{"formula": "orthorhombic zinc silicon nitride", "sg": "Pna21", "case": "iron-on-silicon substitution, 25% Fe-doped", "xc": "HSE12", "calculated widest gap in the density of states around E_F [eV]": 2.192, "calculated HOMO-LUMO energy gap ΔE_HL [eV]": 0.000, "net spin magnetic moment per cell [μ_B]": 4, "largest local magnetic moment (spin contribution) [μ_B]": 3.676}
{"formula": "SrMnIrP2", "sg": "I-4m2", "case": "(100) surface, 7.9 Å film", "xc": "vdW-DF-C09", "remark": "doubtful: it includes the strain energy of another functional's geometry", "surface energy γ [J/m²]": 1.75}
{"formula": "trirutile lithium hexafluorotitanate", "case": "oxygen-on-fluorine substitution (site 1 of 2), 4.17% O-doped", "xc": "SCAN+rVV10", "remark": "doubtful", "calculated widest gap in the density of states around E_F [eV]": 1.968}
{"formula": "Pt5Se8Te2", "sg": "P-1", "case": "Sb substituting for Se (site 1 of 4), 1 in 16", "xc": "rev-vdW-DF2", "DOS within ~0.4 eV of E_F [states/eV per atom]": 0.274}